monoclinic Mg2GaPN4 (#7) | the Bethe-Salpeter equation for an X-ray absorption spectrum (on r2SCAN's bands) | σ_abs at the first P K-edge XAS peak (BSE) 0.67 Mb